Simulation summary

Formula & Space group & System & Method & Result \\
\hline
HfTaSnS$_6$ & P3m1, No. 156 & - & vdW-DF-cx & electronic DOS in a window of about ±0.4 eV centered on the Fermi energy 0.229 states/eV per atom \\
ScPdSn & P$\bar{6}$2m, No. 189 & - & WC & electronic DOS in a window of about ±0.4 eV centered on the Fermi energy 0.427 states/eV per atom \\
Ba$_2$GaSi$_3$ & Fmmm, No. 69 & point defect Ga$_\text{i}^{×}$, 24 atoms per supercell & HSE06 & electronic DOS in a window of about ±0.4 eV centered on the Fermi energy 0.433 states/eV per atom \\
Mg$_3$RhPt$_2$ & P$\bar{3}$m1, No. 164 & point defect Zn$_\text{Mg}$ (next to 4 Pt and 4 Rh), substituted fraction x = 1/24 & LDA & electronic DOS in a window of about ±0.4 eV centered on the Fermi energy 0.246 states/eV per atom \\
tetragonal NbVGe2Sb2 & No. 99 & neutral niobium vacancy defect, simulation box of 24 atoms & r2SCAN+D3(BJ) & electronic DOS in a window of about ±0.4 eV centered on the Fermi energy 0.347 states/eV per atom \\
IrCo$_2$Ag & R$\bar{3}$m, No. 166 & point defect Ni$_\text{Co}$ (next to 9 Co and 3 Ir), dopant: Ni, 6.25% & r²SCAN & electronic DOS in a window of about ±0.4 eV centered on the Fermi energy 0.852 states/eV per atom; spin polarisation in the vicinity of the Fermi level -39.55 %; cell spin magnetic moment 29.62 Bohr magnetons; maximum spin magnetic moment on a single atom 2.072 Bohr magnetons \\
MgNi$_2$AsO$_6$ & R3, No. 146 & point defect Cu$_\text{i}^{×}$, 40 atoms per supercell & LDA & electronic DOS in a window of about ±0.4 eV centered on the Fermi energy 0.453 states/eV per atom; spin polarisation in the vicinity of the Fermi level 10.29 %; cell spin magnetic moment 9.777 Bohr magnetons; maximum spin magnetic moment on a single atom 1.241 Bohr magnetons \\
Y$_2$PtZn$_3$ & Pmm2, No. 25 & - & r²SCAN & electronic DOS in a window of about ±0.4 eV centered on the Fermi energy 0.588 states/eV per atom \\
MgTi$_2$Pd$_9$ & P4/mmm, No. 123 & point defect Mg$_\text{Pd}^{×}$ (site 4 of 4), 48 atoms per supercell & HSEsol & electronic DOS in a window of about ±0.4 eV centered on the Fermi energy 0.265 states/eV per atom \\
CaCoGa$_4$ & P2$_1$/m, No. 11 & point defect Va$_\text{Ca}^{×}$, 24 atoms per supercell & PBEsol & electronic DOS in a window of about ±0.4 eV centered on the Fermi energy 0.574 states/eV per atom \\
Ta$_7$Mo$_5$ & Cmmm, No. 65 & - & PBEsol & electronic DOS in a window of about ±0.4 eV centered on the Fermi energy 0.815 states/eV per atom \\
CaRu2Zn2B & P4/mmm & - & BEEF-vdW & electronic DOS in a window of about ±0.4 eV centered on the Fermi energy 0.626 states/eV per atom \\